DFT results

formula	symmetry	method	shear modulus G [GPa]	Young's modulus [GPa]
Fe13Co2Rh5	I4/mmm	r2SCAN	101	260
AlLa2O4	I4/mmm, no. 139	r2SCAN	93.1	238
RuV2Si6	Fddd, no. 70	r2SCAN	164	387
Sc2SrBa2O6	I4/mmm, no. 139	r2SCAN	53	136
PaSc3OsPt3Sb4	R3m	r2SCAN	55	144
NiCrSi	Pnma, no. 62	PBEsol	95	243
PbCaSr2O	P4/mmm, no. 123	r2SCAN+rVV10	43	101
Au2Mn3Th	P6/mmm, no. 191	r2SCAN	48	125
W3PtCaO12	R-3, no. 148	r2SCAN	16	37
Co3Se4 (tricobalt tetraselenide)	C2/c, no. 15	r2SCAN	50	126
AlFe2YC	Cmcm, no. 63	r2SCAN	62	160
Ga3Ti13B20	P-3m1, no. 164	r2SCAN	161	384